| crystal | symmetry | case | functional | result |
|---|---|---|---|---|
| Mg₄PBr₅ (10-10) surface | P-62m | 13.6 Å film | revPBE+D3(BJ) | CBM depth below vacuum 3.36 eV |
| D019 Ti₃In | P6₃/mmc | magnesium dopant on an indium site (MgIn), 1 in 6 | PBEsol | substitution energy E_sub 1.37 eV |
| Cu (copper) | Fm-3m | neutral oxygen interstitial (Oᵢ), 27-atom cell, from the pure elements | PBEsol | formation energy E_f 0.43 eV |
| ZrTiN2 | Pmmn | - | PBEsol | average DOS within approximately ±0.2 eV of the Fermi level 0.334 states/eV per atom |